Computed values

## zinc-blende MgTe, substitutional Ga on the Mg site (Ga(Mg)), 1 in 16
PBEsol results
substitution energy: 2.0 eV

## DyCu2In (space group Fm-3m), Hf substituting for Dy, 1 in 8
MACE-MPA-0 (machine-learned potential) results
substitution energy: 0.6 eV

## vanadium hafnium tantalum carbide VHf2TaC4 (space group R-3m), substitutional Nb on the Hf site (Nb(Hf)), 1 in 8
HSE06 results
substitution energy: 0.8 eV

## magnesium lanthanum copper silicide MgLa2Cu4Si3 (space group C222), substitutional Al on the Si site (Al(Si)) (5-fold site), 1 in 9
HSE06 results
substitution energy: 0.7 eV